Q: What does r2SCAN+rVV10 give for C20H18Cr (P21/c)?
A: The formation energy is 0.01 eV/atom.

Q: What does DFT (r2SCAN) give for Sc8CS3 (R-3m)?
A: The formation energy is -1.20 eV/atom.

Task: estimate the DFT (r2SCAN) result for V3Ir2Pt3 (Immm).
Answer: formation energy -0.56 eV/atom

Task: estimate the r2SCAN+U result for Eu2PuMoO6 (C2/m).
Answer: formation energy -3.05 eV/atom

Task: estimate the DFT (r2SCAN) result for NaIrCdH6 (F-43m).
Answer: formation energy -0.27 eV/atom

Q: What does DFT (r2SCAN) give for SrIrSb (Pnma)?
A: The formation energy is -0.67 eV/atom.

Q: What does DFT (r2SCAN) give for CaMnCoGe2 (I-4m2)?
A: The formation energy is -0.42 eV/atom.

Q: What does DFT (r2SCAN) give for Ti5Rh6Ge (P2/m)?
A: The formation energy is -0.82 eV/atom.